| compound | case | method | remark | result |
|---|---|---|---|---|
| gaseous VCl2(OtBu) | name: (tert-butoxo)dichlorovanadium | ωB97M-V//ωB97X-D3(BJ) | not checked against measurements | adiabatic ionisation energy 8.37 eV |
| gaseous TaCl5(AsH3) | name: (arsine)pentachlorotantalum | CCSD(T)//ωB97X-D3(BJ) | not checked against measurements; DFT may falsely share the charge between the ion's pieces | IP_ad (cation is a complex of weakly interacting fragments) 9.33 eV |
| gaseous SMe | name: methanethiyl radical | r2SCAN-D4//ωB97X-D3(BJ) | not checked against measurements | adiabatic IE with rearrangement upon ionization 7.99 eV |
| gaseous RhF3 | name: rhodium trifluoride | r2SCAN-D4//ωB97X-D3(BJ) | not checked against measurements; a ground state's spin is unsure; this method's vertical and adiabatic electronic energies are in an impossible order, so at least one is poor | adiabatic ionisation energy 11.28 eV |
| gaseous MoCl5(NiPr2) | name: pentachloro(diisopropylamido)molybdenum | ωB97M-V//ωB97X-D3(BJ) | not checked against measurements; spin-contaminated; the ion is at best metastable | adiabatic IE with rearrangement upon ionization 8.30 eV |
| gaseous SbMe2(NiPr2) | name: (diisopropylamido)dimethylantimony | B2GP-PLYP-D3(BJ)//ωB97X-D3(BJ) | not checked against measurements; the ion is at best metastable | adiabatic ionisation energy 6.97 eV; adiabatic electron affinity (AEA) -0.63 eV; VDE (anion) 0.83 eV |
| gaseous SeMe(NHtBu) | name: (tert-butylamido)(methyl)selenium | r2SCAN-D4//ωB97X-D3(BJ) | not checked against measurements; the ion is at best metastable | adiabatic ionisation energy 7.10 eV; adiabatic electron affinity (optimised anion fragmented but still loosely held together) 0.12 eV |
| gaseous SeCl(NiPr2) | name: chloro(diisopropylamido)selenium | r2SCAN-D4//ωB97X-D3(BJ) | not checked against measurements; the ion is at best metastable | adiabatic ionisation energy 7.61 eV |
| gaseous Mo(NCMe)2 | name: bis(acetonitrile)molybdenum | CCSD(T)//ωB97X-D3(BJ) | not checked against measurements; a large triples correction | adiabatic IE with rearrangement upon ionization 5.32 eV |